[GFN1-xTB (tight binding)] Ge2Si3 (Cm), at 1 GPa: V/N = 22.6 Å³/atom